- interface between Cr and Si(110): DFT-r2SCAN interfacial energy γ 0.901 J/m²
- Pm-3m NdCd(110) on Ibam Ba2ZnAs2(010): r²SCAN+rVV10 with HSE06 band edges (remark: this method failed a lab check: a barrier's change between two metals on one substrate; 4f levels left out) n-type Schottky barrier 0.156 eV, p-type Schottky barrier 0.960 eV
- monolayer GeS on Ti(11-20): r²SCAN+rVV10 with HSE06 band edges (remark: the sheet didn't stay whole; this method failed a lab check: a barrier's change between two contacts, against spectra) n-type Schottky barrier 1.55 eV, p-type Schottky barrier 0.846 eV
- Lu3Si/a-HfO2: r²SCAN with HSE06 band edges (remark: a learned potential made the glass; doubtful) p-type Schottky barrier 4.55 eV
- Cd2AsBr (space group No. 122): DFT-HSE06 valence-band N_v*K* at the HSE06 level 4.2, HSE06 hole effective mass along the lightest direction 1.27 m_e, HSE06 hole effective mass along the heaviest direction 1.32 m_e, smallest HSE06 direct gap between the top two valence bands near the band edge 0.02 eV, assured valence-band Fermi surface complexity factor N_v*K* from HSE06 0.6, assured hole density-of-states effective mass (HSE06) 1.38 m_e
- Au(110)/Ba3As14(010) stack: r²SCAN+rVV10 with HSE06 band edges (remark: this method failed a lab check: a barrier's change between two metals on one substrate) n-type Schottky barrier 0.886 eV, p-type Schottky barrier 0.872 eV
- Ge0.3125Si0.6875/Sn0.125Si0.875 heterojunction, strained to Si (110): HSE06 + SOC conduction band lineup (Sn0.125Si0.875 measured from Ge0.3125Si0.6875) -0.291 eV, valence band lineup (Ge0.3125Si0.6875 measured from Sn0.125Si0.875) -0.188 eV, calculated band gap E_g of Ge0.3125Si0.6875 0.848 eV, calculated band gap E_g of Sn0.125Si0.875 0.370 eV
- BaWO4(001) deposited on Si(110), fit 2: r²SCAN+rVV10 W_sep 0.907 J/m², shortest interatomic distance across the interface 1.69 Å, interface dipole potential step ΔV -2.22 eV
- Sr2Ta2O7(010) deposited on Sb2Se3(100): r²SCAN+rVV10 W_sep 0.322 J/m², shortest interatomic distance across the interface 2.80 Å, interface dipole potential step ΔV 0.148 eV
- I4/mmm Ba2ZrS4(001) on P212121 Ag2SiO3(001): r²SCAN+rVV10 with HSE06 band edges valence band lineup (Ba2ZrS4 measured from Ag2SiO3) 0.272 eV, conduction band lineup (Ba2ZrS4 measured from Ag2SiO3) -0.386 eV
- ZnTe(110) deposited on SiC(110) [F-43m]: r²SCAN+rVV10 W_sep 1.29 J/m², shortest interatomic distance across the interface 2.04 Å, interface dipole potential step ΔV -0.367 eV
- CaCu6Ge2 (calcium copper germanide) (space group No. 63): DFT-r2SCAN K_0 97 GPa
- Pnnm CuSe2(010) on I-42m Cu2ZnGeSe4(103): r²SCAN+rVV10 (remark: this method failed a lab check: work of separation) W_sep 0.486 J/m²
- Rb2PtC2(10-10)/Sb2TeSe2(0001): r²SCAN+rVV10 with HSE06 band edges valence band lineup (Rb2PtC2 measured from Sb2TeSe2) 0.950 eV, conduction band lineup (Rb2PtC2 measured from Sb2TeSe2) 1.93 eV
- Pt(111)/Ga2O3(010) (β-gallia type) interface: r²SCAN+rVV10 with HSE06 band edges n-type Schottky barrier 1.64 eV; vs observed: Pt on Ga2O3 (β): Schottky barrier for electrons 1.2 eV (single crystal, n-type, unintentionally doped)
- YOI/WSe2 heterobilayer: r²SCAN+rVV10 with HSE06 band edges (remark: this method failed a lab check: barrier for holes) valence band lineup (WSe2 measured from YOI) 1.62 eV